Simulation summary

Compound; Case; Method; Remark; F 1s XPS chemical shift vs. F on the N site (q = +2) [eV]
wurtzite GaN; fluorine–beryllium complex (F(N)–Be(Ga)), charge +1, atom: F with 3 Ga at 2.10 to 2.15 Å and 1 Be at 2.60 Å, part of the defect; PBEsol ΔSCF on r2SCAN geometries; such values missed their lab check, which had only other elements; -0.53